Calculated properties

Crystal & System & Method & Remark & Bulk energy of the parent phase with respect to monoclinic P21/c bulk [meV per cation] \\
\hline
isolated slab with 8 metal-atom layers built from bulk ferroelectric Pca21 ZrO₂ in the (011) orientation & polar axis c, with 1 × (O replaced by 2 Cl) on each face per 38 Å² cell, faces named by its polarization as cut & r2SCAN on r2SCAN+rVV10 geometries & not checked against measurements & 50.0 \\
a free-standing (001) film of 6 cation layers cut from polar orthorhombic (Pca21) HfO2 & polar axis c, with 1 × (O replaced by 2 F) on each face per 26 Å² cell, faces named by its polarization as cut & LDA on r2SCAN+rVV10 geometries & not checked against measurements & 48.6 \\
isolated slab with 8 metal-atom layers built from bulk ferroelectric Pca21 Hf₀.₅Zr₀.₅O₂ in the (101) orientation & polar axis c, Hf and Zr in alternate planes, with 4 H2O taken up on each face per 37 Å² cell & r2SCAN+rVV10 & not checked against measurements & 38.7 \\